Relaxed structures from a DFT study of these cases:
- Zn on Ga's site with added H near the interface of Al2O3 on GaN(0001)
- Zn on Ga's site near the interface of Al2O3 on GaN(0001)

They can include metastable forms and reference structures, such as a clean host or a free molecule. Learned potentials proposed many of the starting structures, and made any amorphous part.

A periodic cell (Al52Ga74H4N75O79Zn, net moment 1 μB), relaxed in r2SCAN:
285
Lattice="11.4785 0 0 -0.4415 11.47 0 -0.3313 -0.3754 23.6772" pbc="T T T"
N 7.86 5.501 0.038
N 0.792 10.091 0.032
N 8.739 2.46 0.107
N 2.525 4.01 0.078
N 10.952 4.789 0.12
N 6.961 8.556 0.148
N 6.538 0.176 0.228
N 0.335 1.691 0.185
N 4.747 6.268 0.168
N 1.683 7.065 0.248
N 3.904 9.368 0.187
N 10.044 7.835 0.289
N 9.153 10.891 0.281
Ga 5.159 1.487 0.67
Ga 2.158 2.198 0.697
Ga 7.354 3.741 0.672
Ga 2.543 10.631 0.74
Ga 8.299 0.736 0.847
Ga 10.474 3.013 0.764
Ga 4.311 4.472 0.75
Ga 1.222 5.246 0.798
Ga 9.575 6.006 0.801
Ga 6.554 6.753 0.771
Ga 3.48 7.576 0.816
Ga 0.341 8.36 0.829
Ga 5.668 9.831 0.824
Ga 10.965 11.34 0.792
Ga 8.682 9.085 0.881
N 5.186 1.447 2.659
N 2.113 2.208 2.665
N 10.502 2.977 2.716
N 7.396 3.732 2.672
N 4.307 4.494 2.712
N 1.227 5.268 2.74
N 9.611 6.017 2.75
N 6.529 6.79 2.731
N 2.539 10.627 2.703
N 10.954 11.378 2.734
N 8.287 0.696 2.773
N 3.436 7.566 2.752
N 0.353 8.334 2.763
N 8.721 9.093 2.802
N 5.648 9.859 2.76
Ga 3.432 0.942 3.336
Ga 5.64 3.219 3.33
Ga 6.507 0.189 3.365
Ga 0.355 1.702 3.351
Ga 8.727 2.488 3.367
Ga 2.547 3.981 3.358
Ga 10.942 4.753 3.385
Ga 7.84 5.502 3.358
Ga 4.761 6.277 3.357
Ga 1.671 7.048 3.391
Ga 10.057 7.806 3.386
Ga 6.955 8.572 3.404
Ga 3.867 9.361 3.367
Ga 0.795 10.115 3.4
Ga 9.178 10.886 3.39
N 6.517 0.183 5.316
N 3.426 0.944 5.291
N 0.351 1.7 5.305
N 8.742 2.47 5.324
N 5.644 3.227 5.292
N 2.54 3.988 5.317
N 10.943 4.751 5.339
N 7.847 5.517 5.311
N 4.756 6.293 5.311
N 1.663 7.044 5.337
N 10.057 7.807 5.331
N 6.963 8.588 5.347
N 3.865 9.358 5.317
N 0.783 10.107 5.34
N 9.181 10.88 5.334
Ga 5.185 1.45 5.947
Ga 4.314 4.502 5.925
Ga 6.529 6.795 5.95
Ga 11.389 -0.078 5.984
Ga 8.29 0.68 5.958
Ga 2.106 2.203 5.97
Ga 10.512 2.963 5.977
Ga 7.408 3.737 5.95
Ga 1.224 5.264 5.99
Ga 9.61 6.025 5.966
Ga 3.427 7.572 5.953
Ga 0.338 8.323 5.999
Ga 8.745 9.091 5.97
Ga 5.63 9.871 5.959
Ga 2.543 10.638 5.98
N -0.106 -0.057 7.91
N 8.296 0.664 7.912
N 5.189 1.46 7.894
N 2.106 2.201 7.933
N 10.524 2.951 7.939
N 7.42 3.734 7.9
N 4.317 4.513 7.87
N 9.598 6.006 7.916
N 6.54 6.809 7.894
N 3.423 7.575 7.902
N 0.324 8.258 7.922
N 8.765 9.082 7.921
N 5.635 9.877 7.906
N 2.583 10.658 7.9
N 1.222 5.253 7.961
Ga 8.745 2.445 8.54
Ga 5.641 3.236 8.505
Ga 2.578 3.975 8.547
Ga 4.766 6.302 8.49
Ga 6.982 8.609 8.517
Ga 3.852 9.367 8.546
Ga 6.513 0.198 8.554
Ga 3.434 0.925 8.586
Ga 0.363 1.658 8.629
Ga 10.909 4.747 8.58
Ga 7.842 5.521 8.56
Ga 1.669 7.063 8.581
Ga 10.075 7.775 8.587
Zn 0.796 10.074 8.64
Ga 9.211 10.867 8.575
N 5.637 3.254 10.43
N 4.783 6.32 10.412
N 6.995 8.662 10.446
N 6.495 0.246 10.5
N 3.407 0.923 10.544
N 8.745 2.447 10.478
N 2.606 3.971 10.508
N 7.816 5.528 10.521
N 10.073 7.743 10.543
N 3.858 9.374 10.484
N 9.229 10.88 10.521
N 0.355 1.63 10.627
N 10.879 4.738 10.554
N 1.7 7.023 10.563
N 0.818 9.998 10.648
Ga 1.227 5.213 11.006
Ga 10.481 2.921 11.141
Ga 7.397 3.715 11.052
Ga 4.381 4.556 11.071
Ga 6.514 6.866 11.072
Ga 3.488 7.587 11.09
Ga 8.783 9.105 11.091
Ga 5.638 9.921 11.058
Ga 8.289 0.663 11.174
Ga 5.152 1.52 11.169
Ga 2.13 2.208 11.211
Ga 2.535 10.61 11.224
Ga 9.537 6.015 11.277
Ga 0.344 8.239 11.267
Ga -0.497 11.261 11.305
H 8.322 0.605 12.708
O 1.101 5.033 12.838
O 6.592 7.383 12.835
O 4.807 1.938 12.941
O 7.322 3.372 12.876
O 4.774 4.78 12.913
O 3.886 7.505 12.89
O 9.081 8.968 12.923
O 5.351 9.99 12.876
O 1.837 2.46 13.052
O 10.395 3.004 13.079
O 9.037 6.13 13.136
O -0.259 10.734 13.119
O 2.571 10.853 13.114
O 0.223 7.857 13.18
Al 5.606 3.313 13.742
Al 8.15 7.676 13.664
Al 0.505 3.596 13.792
Al 5.304 8.375 13.806
Al 8.73 2.903 13.886
Al 4.027 6.064 13.92
Al 0.837 6.381 13.943
Al 4.186 10.885 13.934
Al 10.575 9.212 14.075
Al 1.139 11.157 14.318
Al 2.831 2.418 14.543
O 8.648 1.331 14.75
O -0.293 5.235 14.827
O 2.427 6.2 14.763
Al 9.339 5.735 14.915
O 6.969 8.619 14.855
O 5.524 0.473 15.014
O 4.115 3.61 14.996
O 4.262 9.416 14.973
O 5.086 6.852 15.062
O 9.644 7.624 15.105
O 0.413 0.799 15.182
O 3.025 0.771 15.247
O 6.645 2.981 15.228
O 8.976 4.015 15.188
O 0.717 9.642 15.241
O 9.441 10.247 15.226
Al 10.142 0.505 15.369
O 1.347 3.164 15.367
Al 7.016 1.176 15.59
O 7.53 5.941 15.656
Al 7.957 9.641 15.947
Al 6.502 7.317 16.128
Al 7.459 4.222 16.291
Al 4.487 0.849 16.501
Al 2.419 6.498 16.511
Al 0.618 1.979 16.64
Al -0.159 5.063 16.631
O 7.245 11.095 16.558
Al 4.343 3.972 16.727
Al 4.071 9.162 16.662
O 10.316 1.442 16.846
O 2.585 8.223 16.848
O 0.745 6.496 16.903
Al 0.978 9.113 16.895
O 9.73 5.826 16.965
Al 9.621 7.612 17.02
O 7.969 8.273 17.087
O 6.14 1.445 17.207
O 3.811 2.381 17.287
O 5.327 8.057 17.35
O 5.92 4.531 17.371
O 3.229 5.222 17.417
O 10.769 8.904 17.438
O -0.019 3.556 17.514
O 3.971 10.758 17.459
O 8.498 3.823 17.777
Al 9.552 2.461 18.031
Al 7.138 0.372 18.078
O 1.5 1.401 18.124
O 1.556 9.864 18.479
Al 9.058 5.364 18.698
O 8.484 1.191 18.763
Al 3.298 2.329 18.975
O 9.695 7.228 19.007
Al 5.068 7.681 19.064
Al 10.263 9.305 19.119
Al 1.525 -0.014 19.211
Al 5.89 4.644 19.199
O 5.899 10.799 19.252
O -0.637 11.023 19.312
Al 0.304 3.47 19.388
O 2.129 3.684 19.35
Al 2.924 5.327 19.375
O 4.645 6.016 19.424
O 3.743 8.816 19.425
O 8.674 10.125 19.353
Al 4.084 10.658 19.358
O 10.555 2.2 19.508
O 10.702 4.963 19.457
O 1.671 6.648 19.461
O 3.391 0.611 19.601
Al 9.854 0.503 19.68
O 4.805 3.278 19.673
O 7.532 5.214 19.707
Al 1.94 8.451 19.652
Al -0.198 6.671 19.818
O 6.495 8.097 19.938
Al 7.106 9.692 19.866
O 0.112 8.508 20.081
O 1.575 -0.274 21.139
O 6.727 2.088 21.343
O 0.532 3.623 21.313
O 3.04 5.141 21.304
O 3.974 10.626 21.325
O 9.317 0.631 21.413
O 5.802 4.776 21.533
O 2.037 8.655 21.472
O 3.4 2.291 21.55
Al 5.236 2.944 21.555
O 8.958 3.86 21.58
O 10.784 6.323 21.56
O 7.234 9.762 21.636
Al 3.162 0.462 21.676
Al 7.599 5.135 21.65
O 8.018 6.924 21.726
O 4.826 7.646 21.743
O 10.02 9.266 21.737
Al 0.471 9.596 21.763
Al 8.343 2.136 21.896
Al 2.231 3.648 21.867
Al 10.604 4.523 21.913
Al 6.628 8.072 21.888
Al 4.474 5.9 21.983
Al 3.662 9.008 22.011
Al 9.626 7.529 22.141
Al 8.758 10.48 22.141
H -0.017 1.296 22.841
H 6.242 -0.23 22.884
H 1.349 6.716 22.905
N 3.091 0.515 23.649
N 5.258 2.869 23.648

A periodic cell (Al52Ga74H4N75O79Zn, charge +1), relaxed in r2SCAN:
285
Lattice="11.4785 0 0 -0.4415 11.47 0 -0.3313 -0.3754 23.6772" pbc="T T T"
N 7.857 5.502 0.041
N 0.791 10.092 0.034
N 8.736 2.463 0.108
N 2.522 4.011 0.077
N 10.949 4.791 0.119
N 6.535 0.177 0.229
N 0.333 1.692 0.186
N 4.745 6.269 0.169
N 1.68 7.067 0.25
N 6.959 8.557 0.151
N 3.902 9.369 0.187
N 10.04 7.836 0.292
N 9.151 10.893 0.283
Ga 5.156 1.489 0.664
Ga 2.156 2.2 0.69
Ga 7.35 3.742 0.667
Ga 4.308 4.473 0.745
Ga 2.541 10.632 0.734
Ga 8.296 0.738 0.842
Ga 10.471 3.015 0.758
Ga 1.219 5.247 0.792
Ga 9.572 6.008 0.796
Ga 6.551 6.754 0.767
Ga 3.477 7.578 0.811
Ga 0.338 8.362 0.825
Ga 5.665 9.832 0.819
Ga 10.963 11.341 0.787
Ga 8.679 9.088 0.878
N 5.185 1.446 2.661
N 2.111 2.208 2.665
N 10.5 2.977 2.715
N 7.395 3.732 2.674
N 4.305 4.494 2.713
N 1.225 5.268 2.74
N 6.527 6.79 2.732
N 2.538 10.627 2.704
N 10.953 11.379 2.734
N 8.285 0.697 2.773
N 9.61 6.017 2.751
N 3.434 7.566 2.753
N 0.351 8.334 2.764
N 8.719 9.093 2.803
N 5.646 9.859 2.76
Ga 3.431 0.942 3.331
Ga 0.355 1.703 3.346
Ga 5.639 3.219 3.326
Ga 6.506 0.189 3.361
Ga 8.727 2.488 3.362
Ga 2.546 3.98 3.353
Ga 10.941 4.752 3.381
Ga 7.839 5.501 3.354
Ga 4.76 6.276 3.352
Ga 1.669 7.048 3.388
Ga 10.056 7.805 3.381
Ga 6.954 8.571 3.399
Ga 3.866 9.361 3.364
Ga 0.794 10.115 3.395
Ga 9.177 10.886 3.385
N 6.516 0.183 5.314
N 3.424 0.944 5.291
N 0.35 1.7 5.304
N 8.741 2.47 5.323
N 5.642 3.228 5.29
N 2.538 3.989 5.317
N 10.941 4.751 5.339
N 7.845 5.517 5.31
N 4.754 6.294 5.31
N 1.66 7.045 5.338
N 10.056 7.807 5.331
N 6.961 8.589 5.346
N 3.862 9.358 5.318
N 0.781 10.108 5.34
N 9.179 10.88 5.332
Ga 5.183 1.452 5.944
Ga 7.406 3.739 5.948
Ga 4.312 4.503 5.923
Ga 6.526 6.796 5.948
Ga 11.384 -0.075 5.982
Ga 8.288 0.682 5.956
Ga 2.103 2.205 5.969
Ga 10.509 2.964 5.975
Ga 1.221 5.265 5.989
Ga 9.607 6.026 5.965
Ga 3.425 7.572 5.953
Ga 0.333 8.325 5.998
Ga 8.742 9.092 5.968
Ga 5.627 9.873 5.957
Ga 2.54 10.641 5.98
N -0.101 -0.064 7.908
N 8.299 0.66 7.909
N 5.191 1.458 7.89
N 2.107 2.2 7.932
N 10.526 2.947 7.937
N 7.422 3.731 7.897
N 4.318 4.511 7.868
N 9.599 6.002 7.915
N 6.541 6.807 7.893
N 3.423 7.574 7.901
N 0.325 8.258 7.924
N 8.767 9.079 7.919
N 5.634 9.875 7.904
N 2.582 10.655 7.902
N 1.222 5.253 7.96
Ga 8.748 2.441 8.543
Ga 5.645 3.233 8.505
Ga 4.769 6.299 8.493
Ga 6.983 8.604 8.519
Ga 3.854 9.363 8.549
Ga 6.516 0.194 8.555
Ga 3.439 0.923 8.589
Ga 0.366 1.653 8.632
Ga 2.582 3.973 8.55
Ga 10.912 4.743 8.585
Ga 7.844 5.517 8.563
Ga 1.673 7.06 8.587
Ga 10.076 7.768 8.592
Zn 0.795 10.076 8.642
Ga 9.214 10.862 8.576
N 5.639 3.252 10.426
N 4.786 6.318 10.411
N 6.996 8.66 10.445
N 6.498 0.244 10.497
N 3.409 0.92 10.542
N 8.749 2.442 10.476
N 2.608 3.97 10.507
N 7.818 5.526 10.52
N 10.075 7.738 10.543
N 3.86 9.371 10.482
N 9.235 10.874 10.519
N 0.358 1.626 10.625
N 10.881 4.734 10.553
N 1.703 7.02 10.562
N 0.824 9.989 10.645
Ga 1.227 5.21 11.013
Ga 7.398 3.713 11.055
Ga 4.383 4.554 11.077
Ga 6.516 6.864 11.08
Ga 3.49 7.585 11.097
Ga 8.783 9.103 11.099
Ga 5.64 9.92 11.066
Ga 8.29 0.662 11.179
Ga 5.155 1.521 11.172
Ga 2.132 2.208 11.22
Ga 10.481 2.919 11.15
Ga 2.538 10.609 11.233
Ga 9.537 6.012 11.288
Ga 0.343 8.233 11.279
Ga -0.498 11.263 11.312
H 8.333 0.584 12.71
O 1.102 5.033 12.839
O 6.598 7.386 12.835
O 4.805 1.942 12.936
O 7.324 3.364 12.872
O 4.783 4.781 12.911
O 3.892 7.504 12.89
O 9.086 8.963 12.923
O 5.349 9.992 12.877
O 1.837 2.46 13.051
O 10.395 3.003 13.079
O 9.04 6.127 13.137
O -0.249 10.729 13.111
O 2.573 10.847 13.111
O 0.227 7.851 13.178
Al 5.607 3.311 13.747
Al 8.154 7.674 13.674
Al 0.503 3.599 13.8
Al 5.309 8.377 13.814
Al 8.728 2.903 13.893
Al 4.034 6.062 13.924
Al 4.184 10.886 13.941
Al 0.842 6.379 13.952
Al 10.577 9.205 14.088
Al 1.143 11.154 14.327
Al 2.832 2.414 14.545
O 8.65 1.327 14.744
O -0.287 5.228 14.828
O 2.435 6.197 14.762
Al 9.343 5.734 14.923
O 6.972 8.622 14.855
O 5.528 0.479 15.011
O 4.118 3.609 14.992
O 4.265 9.418 14.975
O 5.092 6.855 15.061
O 9.648 7.626 15.103
O 0.414 0.793 15.184
O 3.031 0.761 15.237
O 6.653 2.982 15.224
O 8.979 4.015 15.19
O 0.713 9.632 15.237
O 9.442 10.248 15.222
Al 10.142 0.506 15.375
O 1.352 3.158 15.366
Al 7.021 1.176 15.592
O 7.535 5.945 15.651
Al 7.959 9.645 15.949
Al 6.506 7.319 16.133
Al 7.459 4.225 16.291
Al 4.493 0.85 16.503
Al 2.426 6.503 16.509
Al 0.619 1.985 16.644
Al -0.151 5.073 16.635
O 7.249 11.099 16.561
Al 4.34 3.974 16.725
Al 4.075 9.166 16.666
O 10.317 1.456 16.843
O 2.592 8.226 16.847
O 0.744 6.52 16.879
Al 0.976 9.098 16.893
O 9.734 5.828 16.962
Al 9.62 7.613 17.026
O 7.969 8.274 17.086
O 6.143 1.45 17.206
O 3.808 2.38 17.278
O 5.918 4.535 17.364
O 3.222 5.221 17.416
O 5.329 8.058 17.352
O 10.765 8.908 17.437
O -0.004 3.568 17.517
O 3.975 10.762 17.461
O 8.496 3.828 17.777
Al 9.545 2.463 18.034
Al 7.136 0.375 18.081
O 1.507 1.405 18.126
O 1.553 9.861 18.476
Al 9.056 5.366 18.701
O 8.483 1.192 18.765
Al 3.287 2.326 18.965
O 9.693 7.226 19.005
Al 5.068 7.682 19.066
Al 10.265 9.313 19.117
Al 1.526 -0.016 19.208
Al 5.886 4.644 19.192
O 5.899 10.801 19.254
O -0.636 11.029 19.308
Al 0.304 3.473 19.39
O 2.129 3.685 19.359
Al 2.92 5.329 19.375
O 4.642 6.017 19.424
O 3.742 8.818 19.429
O 8.675 10.128 19.361
Al 4.086 10.66 19.361
O 10.554 2.204 19.506
O 10.698 4.964 19.464
O 1.664 6.649 19.454
O 3.39 0.611 19.603
Al 9.855 0.507 19.682
O 4.802 3.277 19.667
O 7.526 5.215 19.706
Al 1.938 8.452 19.651
Al -0.202 6.674 19.822
O 6.494 8.099 19.941
Al 7.105 9.694 19.868
O 0.107 8.512 20.082
O 1.574 -0.275 21.139
O 6.722 2.086 21.347
O 0.528 3.622 21.316
O 3.035 5.147 21.305
O 3.974 10.628 21.328
O 9.318 0.635 21.416
Al 5.232 2.945 21.543
O 5.798 4.774 21.537
O 2.033 8.652 21.474
O 3.401 2.292 21.556
O 8.953 3.862 21.581
Al 7.594 5.136 21.643
O 10.783 6.327 21.564
O 7.232 9.764 21.64
Al 3.161 0.463 21.669
O 8.016 6.923 21.73
O 4.825 7.646 21.747
O 10.019 9.267 21.745
Al 0.469 9.595 21.759
Al 8.34 2.137 21.893
Al 2.229 3.648 21.859
Al 10.6 4.525 21.907
Al 6.626 8.072 21.884
Al 4.472 5.901 21.98
Al 3.659 9.008 22.006
Al 9.623 7.531 22.141
Al 8.757 10.482 22.139
H -0.021 1.296 22.841
H 6.239 -0.229 22.884
H 1.346 6.718 22.906
N 3.089 0.516 23.65
N 5.256 2.87 23.652

A periodic cell (Al52Ga74H4N75O79Zn, charge -1), relaxed in HSE06:
285
Lattice="11.4785 0 0 -0.4415 11.47 0 -0.3313 -0.3754 23.6772" pbc="T T T"
N 7.863 5.5 0.038
N 0.793 10.09 0.031
N 8.742 2.459 0.111
N 2.527 4.008 0.075
N 10.956 4.787 0.12
N 6.963 8.557 0.147
N 6.54 0.175 0.23
N 0.337 1.69 0.19
N 4.749 6.269 0.166
N 3.906 9.368 0.183
N 1.685 7.065 0.25
N 10.046 7.834 0.285
N 9.156 10.891 0.276
Ga 5.161 1.486 0.675
Ga 2.159 2.197 0.703
Ga 7.357 3.741 0.676
Ga 2.545 10.63 0.743
Ga 10.477 3.012 0.773
Ga 4.311 4.473 0.753
Ga 1.225 5.246 0.803
Ga 9.579 6.006 0.802
Ga 6.556 6.754 0.773
Ga 3.482 7.576 0.819
Ga 0.343 8.36 0.834
Ga 5.669 9.831 0.827
Ga 10.966 11.34 0.799
Ga 8.301 0.733 0.852
Ga 8.686 9.085 0.882
N 5.187 1.447 2.658
N 2.114 2.207 2.666
N 10.503 2.978 2.718
N 7.397 3.733 2.671
N 4.308 4.494 2.71
N 1.229 5.266 2.739
N 9.614 6.018 2.747
N 6.532 6.791 2.728
N 3.439 7.566 2.749
N 2.541 10.626 2.7
N 10.955 11.378 2.734
N 8.289 0.696 2.773
N 0.355 8.335 2.762
N 8.723 9.094 2.798
N 5.651 9.859 2.758
Ga 3.433 0.94 3.344
Ga 5.641 3.219 3.336
Ga 6.509 0.189 3.371
Ga 0.356 1.701 3.361
Ga 8.729 2.488 3.374
Ga 2.549 3.98 3.365
Ga 10.944 4.754 3.392
Ga 7.843 5.503 3.363
Ga 4.764 6.278 3.362
Ga 1.674 7.048 3.396
Ga 10.06 7.808 3.392
Ga 6.959 8.573 3.409
Ga 3.87 9.361 3.374
Ga 0.797 10.116 3.411
Ga 9.181 10.887 3.4
N 6.517 0.184 5.315
N 3.427 0.944 5.29
N 0.35 1.701 5.306
N 8.742 2.473 5.324
N 5.645 3.227 5.291
N 2.542 3.986 5.317
N 10.945 4.754 5.339
N 7.85 5.518 5.309
N 4.762 6.291 5.31
N 1.67 7.042 5.332
N 10.061 7.81 5.33
N 6.968 8.589 5.345
N 3.871 9.355 5.312
N 0.786 10.109 5.341
N 9.181 10.883 5.335
Ga 4.316 4.501 5.93
Ga 11.391 -0.079 6.008
Ga 8.291 0.68 5.967
Ga 5.183 1.449 5.954
Ga 2.105 2.2 5.977
Ga 10.514 2.965 5.983
Ga 7.408 3.74 5.954
Ga 1.228 5.266 5.994
Ga 9.614 6.031 5.971
Ga 6.532 6.798 5.953
Ga 3.431 7.572 5.956
Ga 0.347 8.322 6.006
Ga 8.751 9.095 5.978
Ga 5.633 9.87 5.964
Ga 2.548 10.633 5.989
N 11.356 -0.042 7.92
N 8.281 0.676 7.914
N 5.181 1.465 7.896
N 2.1 2.2 7.934
N 10.517 2.969 7.939
N 7.413 3.744 7.899
N 4.315 4.514 7.872
N 9.598 6.018 7.916
N 6.542 6.814 7.895
N 3.43 7.574 7.901
N 0.334 8.246 7.916
N 8.769 9.093 7.923
N 5.646 9.877 7.907
N 2.602 10.652 7.895
N 1.226 5.248 7.96
Ga 6.507 0.204 8.548
Ga 8.741 2.455 8.531
Ga 5.637 3.238 8.503
Ga 2.572 3.972 8.542
Ga 4.767 6.305 8.488
Ga 6.988 8.619 8.512
Ga 3.856 9.378 8.534
Ga 3.422 0.917 8.577
Ga 0.345 1.661 8.618
Ga 10.907 4.757 8.572
Ga 7.843 5.529 8.554
Ga 1.668 7.065 8.568
Ga 10.084 7.793 8.576
Zn 0.792 10.086 8.625
Ga 9.209 10.89 8.569
N 5.633 3.26 10.431
N 4.785 6.321 10.414
N 6.996 8.667 10.447
N 6.489 0.251 10.5
N 3.401 0.928 10.544
N 8.741 2.462 10.471
N 2.601 3.976 10.508
N 7.815 5.534 10.519
N 10.073 7.753 10.541
N 3.859 9.379 10.483
N 9.219 10.892 10.526
N 0.346 1.641 10.628
N 10.877 4.747 10.552
N 1.701 7.026 10.563
N 0.808 10.013 10.666
Ga 7.393 3.721 11.047
Ga 1.225 5.22 10.999
Ga 5.634 9.923 11.049
Ga 10.477 2.93 11.13
Ga 4.376 4.559 11.067
Ga 6.516 6.875 11.062
Ga 3.489 7.592 11.076
Ga 8.785 9.113 11.08
Ga 8.285 0.675 11.157
Ga 5.147 1.522 11.159
Ga 2.122 2.212 11.2
Ga 0.348 8.25 11.249
Ga 2.528 10.611 11.212
Ga 9.538 6.026 11.26
Ga -0.497 11.263 11.295
H 8.316 0.667 12.7
O 1.089 5.035 12.837
O 6.594 7.385 12.832
O 4.818 1.935 12.938
O 7.318 3.385 12.878
O 4.754 4.773 12.923
O 3.891 7.506 12.884
O 9.082 8.973 12.922
O 5.351 9.986 12.875
O 1.839 2.467 13.054
O 10.391 3.008 13.08
O 9.034 6.139 13.133
O -0.267 10.746 13.133
O 2.572 10.859 13.122
O 0.22 7.861 13.184
Al 5.601 3.308 13.738
Al 8.154 7.68 13.653
Al 0.504 3.592 13.78
Al 5.306 8.372 13.795
Al 8.724 2.902 13.878
Al 4.025 6.073 13.913
Al 0.828 6.382 13.936
Al 4.187 10.874 13.927
Al 10.579 9.224 14.055
Al 1.133 11.155 14.313
Al 2.822 2.418 14.547
O 8.649 1.334 14.756
O -0.302 5.246 14.827
O 2.423 6.204 14.759
Al 9.329 5.739 14.906
O 6.973 8.615 14.852
O 5.515 0.465 15.013
O 4.113 3.592 15.011
O 4.265 9.41 14.972
O 5.086 6.855 15.057
O 9.629 7.62 15.111
O 0.416 0.799 15.188
O 6.643 2.976 15.228
O 8.968 4.019 15.18
O 0.719 9.648 15.249
O 9.447 10.246 15.228
O 3.017 0.784 15.264
Al 10.145 0.503 15.361
O 1.332 3.167 15.367
Al 7.01 1.171 15.58
O 7.524 5.936 15.675
Al 7.965 9.634 15.936
Al 6.501 7.32 16.117
Al 7.461 4.216 16.29
Al 4.482 0.844 16.497
Al 2.416 6.484 16.508
O 7.244 11.085 16.543
Al 0.617 1.972 16.638
Al -0.168 5.051 16.622
Al 4.348 3.958 16.735
Al 4.067 9.152 16.656
O 10.32 1.432 16.843
O 2.578 8.213 16.846
O 0.751 6.464 16.918
Al 0.977 9.112 16.893
O 9.729 5.822 16.971
Al 9.614 7.605 17.014
O 7.968 8.277 17.087
O 6.141 1.429 17.198
O 3.818 2.371 17.309
O 5.324 8.05 17.348
O 5.923 4.512 17.382
O 3.238 5.218 17.418
O 10.773 8.886 17.441
O -0.033 3.546 17.514
O 3.969 10.748 17.456
O 8.504 3.815 17.775
Al 9.561 2.456 18.023
Al 7.143 0.357 18.062
O 1.487 1.401 18.134
O 1.551 9.86 18.479
O 8.489 1.178 18.747
Al 9.063 5.354 18.697
Al 3.309 2.33 18.995
O 9.697 7.22 19.008
Al 5.066 7.681 19.063
Al 10.266 9.295 19.119
Al 1.522 -0.017 19.211
Al 5.893 4.641 19.206
O 5.901 10.792 19.242
Al 4.082 10.652 19.349
O -0.639 11.015 19.316
Al 0.305 3.461 19.383
O 2.131 3.683 19.352
Al 2.928 5.324 19.373
O 4.648 6.015 19.424
O 3.74 8.813 19.421
O 8.677 10.117 19.359
O 10.55 2.195 19.508
O 10.705 4.956 19.457
O 1.674 6.646 19.468
O 3.389 0.604 19.598
Al 9.851 0.497 19.675
O 4.81 3.281 19.687
O 7.538 5.203 19.709
Al 1.937 8.449 19.652
Al -0.198 6.663 19.812
O 6.488 8.101 19.94
Al 7.106 9.69 19.866
O 0.112 8.5 20.082
O 1.576 -0.278 21.136
O 6.733 2.104 21.35
O 0.536 3.623 21.31
O 3.048 5.135 21.302
O 3.971 10.623 21.317
O 9.309 0.628 21.408
O 3.399 2.285 21.542
O 5.807 4.781 21.534
O 2.036 8.658 21.468
Al 5.241 2.951 21.568
O 8.963 3.859 21.586
O 10.78 6.318 21.555
O 7.238 9.758 21.633
Al 3.161 0.456 21.677
Al 7.603 5.132 21.657
O 8.018 6.923 21.724
O 4.825 7.646 21.742
O 10.023 9.263 21.736
Al 0.473 9.595 21.765
Al 8.345 2.137 21.905
Al 2.234 3.645 21.866
Al 10.608 4.52 21.915
Al 6.628 8.07 21.891
Al 4.477 5.899 21.985
Al 3.66 9.008 22.009
Al 9.627 7.526 22.139
Al 8.761 10.476 22.138
H -0.017 1.296 22.849
H 6.245 -0.231 22.889
H 1.349 6.716 22.91
N 3.093 0.514 23.647
N 5.258 2.869 23.649
